First-principles data

## tetragonal Cs2MgGeSe4 (I-42m, #121)
r2SCAN+rVV10 results
crystallographic density Dx: 4.50 g/cm^3
signed distance to the hull of all other phases (positive above): 36 meV/atom
cohesive energy: 3.42 eV/atom